DFT results

Compound	Space group	System	Theory	Remark	Result
Li2Al	Immm	-	PBEsol	-	density of states within about 0.4 eV of the Fermi level 0.278 states/eV per atom
Mn4As3	C2/m	-	r2SCAN	not the ground state	density of states within about 0.4 eV of the Fermi level 0.559 states/eV per atom; spin polarisation near the Fermi level -19.49 %; largest spin moment on one atom 4.050 μB
Co7Al2	P-3m1	(11-20)-layered antiferromagnetic order	PBEsol	-	density of states within about 0.4 eV of the Fermi level 1.666 states/eV per atom; largest spin moment on one atom 0.000 μB; energy relative to the ferromagnetic start 27.23 meV per Co atom
Fe2Ga2O5	P-3m1	(11-20)-layered antiferromagnetic order	HSE06	-	density of states within about 0.4 eV of the Fermi level 0.151 states/eV per atom; largest spin moment on one atom 3.620 μB
TiNbMo14	Cmmm	-	optPBE-vdW	-	density of states within about 0.4 eV of the Fermi level 0.611 states/eV per atom
TiRhCoTl	I-4m2	-	r2SCAN	-	density of states within about 0.4 eV of the Fermi level 0.373 states/eV per atom; largest spin moment on one atom 1.558 μB
GaVSe4	P2_12_12	-	PBEsol	-	density of states within about 0.4 eV of the Fermi level 0.613 states/eV per atom; spin polarisation near the Fermi level 11.67 %; largest spin moment on one atom 0.607 μB; energy relative to the Pnc2 order 8.036 meV/atom
vanadium dioxide	Cmcm	+2.25% (001) biaxial strain	r2SCAN	doubtful: the cells may be in different spin or electronic states, so their differences needn't come from the stated change	density of states within about 0.4 eV of the Fermi level 0.245 states/eV per atom; energy relative to the unstrained cell 4.063 meV/atom; mean in-plane stress, positive in tension 4.666 GPa
C4H9As7	P21/m	-	PBEsol+D3(BJ)	-	density of states within about 0.4 eV of the Fermi level 0.135 states/eV per atom
Fe4O5	Cmcm	-	r2SCAN+rVV10	not the ground state	density of states within about 0.4 eV of the Fermi level 0.371 states/eV per atom; spin polarisation near the Fermi level -99.71 %; largest spin moment on one atom 3.906 μB
NbWRu2Ni4Si10	C2	-	LDA	-	density of states within about 0.4 eV of the Fermi level 0.296 states/eV per atom
Co5CuTi6	Cmmm	-2% (100) biaxial strain	r2SCAN	-	density of states within about 0.4 eV of the Fermi level 0.699 states/eV per atom; spin polarisation near the Fermi level 45.17 %; largest spin moment on one atom 1.388 μB
Pt3Pb3STe5	Cm	-	TASK	-	density of states within about 0.4 eV of the Fermi level 0.269 states/eV per atom
TiMo2SnS8	P2/m	4 GPa	LDA	-	density of states within about 0.4 eV of the Fermi level 0.370 states/eV per atom
Co2PtPd	P4/mmm	FM spin arrangement	PBEsol	-	density of states within about 0.4 eV of the Fermi level 1.210 states/eV per atom; spin polarisation near the Fermi level -64.12 %; largest spin moment on one atom 1.883 μB
CoPd2NiSi4	Pm	-3% biaxial strain in the (001) plane	LAK	-	density of states within about 0.4 eV of the Fermi level 0.261 states/eV per atom